| formula | symmetry | case | expt. | method | remark | electron effective mass [m₀] |
|---|---|---|---|---|---|---|
| PbSiS2F2 | Pmn21 | - | - | DFT-LDA | - | 1.90 |
| SnMgGe2N4 | Cm | - | - | GGA-PBEsol | - | 0.57 |
| MoSeTe | P-6m2 | - | - | DFT-LDA | - | 0.73 |
| yttrium orthoaluminate (YAlO3) | I4/mcm | - | - | vdW-DF-cx | - | 0.63 |
| HfZrO4 | Pc | +0.5% uniaxial strain along [001] | - | GGA-PBE | doubtful: differences from other cells or methods may come from unequal k-meshes, smearings or other settings | 1.86 |
| thallium arsenic selenide (Tl3AsSe3) | R3m | - | - | GGA-PBEsol | doubtful: the gap is so narrow that the bands may be inverted | 0.22 |
| ZnSiS3 | Cc | +3% uniaxial strain along [001], other dimensions held | - | GGA-PBE | doubtful | 0.72 |
| LiAlS2 | P3m1 | - | - | GGA-PBE | - | 0.27 |
| HfSnGe2O8 | I-4m2 | - | - | r²SCAN | - | 0.30 |
| Na4TeO5 | P-1 | - | - | GGA-PBE | - | 0.43 |
| ordered In0.125Ga0.875Se | P3m1 | +3.6% shear, axes [1-100] and [0001] | - | r²SCAN+rVV10 | - | 0.14 |
| ordered Ge0.2Si0.8 | R3m | +0.75% isotropic strain within the (0001) plane | - | GGA-PBEsol | - | 0.27 |
| ordered MoS0.25Se1.75 | Pm | +0.75% isotropic strain within the (001) plane | - | GFN1-xTB (tight binding) | doubtful: it relaxed to a cell whose proportions differ from the given one's by over 8% | 0.97 |
| ordered W0.5Mo0.5Te2 | P-6m2 | - | - | optB88-vdW | doubtful | 0.88 |
| ordered NaTa0.5Nb0.5O3 | C2 | - | - | GGA-PBEsol | doubtful | 2.45 |
| MnPSe3 | R-3 | - | - | rev-vdW-DF2 | - | 2.17 |
| PbBr2 | P42/mnm | - | - | DFT-LDA | doubtful | 0.46 |
| cadmium sulfide (CdS) | P6_3mc | - | CdS (phase not stated): electron mass 0.2 m_e (isotropic) | GGA-PBEsol | - | 0.11 |
| Al3As2PO12 | C2 | -0.8% [001] uniaxial strain | - | GGA-PBE | - | 0.65 |
| ThTi2O6 | C2/c | - | - | BLYP | - | 3.07 |
| KCu2VSe4 | Ama2 | -2% isotropic strain within the (100) plane | - | GGA-PBE | - | 2.63 |
| BaPbTi2O6 | P4/mmm | - | - | GGA-PBEsol | doubtful | 0.63 |
| bismuth niobate (BiNbO4) | Pnna | +1.5% shear, axes [100] and [010] | - | GGA-PBEsol | - | 0.97 |
| β-GaAlO3 | C2/m | -3% uniaxial strain along [010] | - | GGA-PBE | - | 0.31 |